Computed values

We ran PBEsol+U on a tetragonal ZnAs₂(001) slab [#96] (9.7 Å slab) (remark: doubtful: it includes the strain energy of another functional's geometry) and found that its surface energy per unit area is 0.42 J/m2.
When germanium incorporated on the antimony sublattice (Ge_Sb) in hexagonal NaBeSb [#194] (substitution level 1/8) is calculated with LAK (remark: doubtful: the moment doesn't fit the electron count, so bands are partly filled on this k-mesh), the theoretical largest Eg near the Fermi energy is 1.016 eV and the theoretical ε(lowest unoccupied) − ε(highest occupied) is 0.000 eV.
When a neutral hafnium vacancy (V_Hf) in tetragonal HfZrO₄ [#109] (calculated in a cell of 24 atoms) is calculated with DFT (r2SCAN) (remark: doubtful: the cell isn't fully relaxed), the theoretical largest Eg near the Fermi energy is 2.697 eV and the theoretical ε(lowest unoccupied) − ε(highest occupied) is 0.959 eV.
We ran DFT-PBEsol on a neutral boron vacancy (V_B) (site 2 of 2) in monoclinic InB₄Sb₅ [#8] (relative to the pure elements, supercell of 30 atoms) and found that its E_form is 0.07 eV.
We ran DFT (r2SCAN) on spinel ZnGa₂O₄ [#227] and found that its a is 8.348 Å. As measured, it has a = 8.334 Å (spinel, single crystal).
When a neutral palladium vacancy (V_Pd) (site 2 of 3) in orthorhombic Nb₂RuPd₅ [#55] (relative to the pure elements, supercell of 32 atoms) is calculated with r²SCAN-L (remark: doubtful: it includes the strain energy of another functional's geometry), the E_form is 1.86 eV.
We ran DFT (r2SCAN) on the (0001) surface of Fe3Al [P63/mmc] (10.3 Å film) and found that its mean nearest-neighbour (NN) spacing is 2.508 Å, its distance between the top and bottom atomic planes of the slab is 8.840 Å and its shortest interatomic distance d_min is 2.448 Å.
When a tetragonal Sr₂CaBN₃(110) slab [#123] (13.0 Å slab) is calculated with DFT-PBEsol, the electron affinity (EA) is 1.66 eV.